Calculated properties

| crystal | space group | system | functional | remark | calculated energy band gap [eV] |
|---|---|---|---|---|---|
| BaAl2Si2 | I4/mmm | (101) surface, 4.0 Å film | HSE | doubtful | 0.3 |
| RuCo2Al3 intermetallic | P4/mmm, No. 123 | (110)-oriented surface, thickness t = 6.1 Å | GGA-PBEsol | - | 0.0 |
| GdPdAl intermetallic | - | (10-10) slab, thickness t ≈ 12 Å | HSE | - | 0.0 |
| Cd2Zn4STe5 | Cm, No. 8 | - | GW (G₀W₀@r²SCAN) | - | 1.8 |
| Mg2SSe | I-42d | (110) surface, 6.1 Å film | HISS | - | 4.2 |
| CdSn4Te5 | I4/m | - | HSE | - | 0.0 |
| Hf2Ru intermetallic | P4/mmm, No. 123 | (110)-oriented surface, thickness t = 6.8 Å | HSE | - | 0.0 |
| Sc3AsTe | P21/m, No. 11 | (010)-oriented surface, thickness t = 7.9 Å | HSE | - | 0.0 |